Calculated properties

Compound & Space group & Functional & Result \\
\hline
MnO$_{12}$P$_4$ & C2/c & r2SCAN+U & effective mass of electrons 3.10 m₀ \\
Al$_7$Th$_2$ & Pbam & r2SCAN & volume-normalised absorption cross-section of a small spherical particle in water over 400–700 nm 9.6 μm²/μm³; volume-normalised absorption cross-section of a small spherical particle in water over 700–1350 nm 2.8 μm²/μm³ \\
Cs2Pd2ThTe4 & C2/m & r2SCAN+rVV10 & E$_f$ -1.0 eV per atom \\
AuLa$_2$O$_2$ & I4/mmm & r2SCAN & La 5d partial density of states at the Fermi level per eV per La atom 0.35; La 4f partial density of states at the Fermi level per eV per La atom 0.052; Au 5d partial density of states at the Fermi level per eV per Au atom 0.026; O 2p partial density of states at the Fermi level per eV per O atom 0.027 \\